Simulation summary

Calculations on Fe2Bi3 (space group R-3c, no. 167) with r²SCAN yield an elastic constant (C11) of 85.9 GPa, an elastic constant (C12) of 34.2 GPa, an elastic constant (C13) of 43.9 GPa, an elastic constant (C33) of 95.5 GPa, an elastic constant (C44) of 43.6 GPa and an elastic constant (C14) of -0.4 GPa.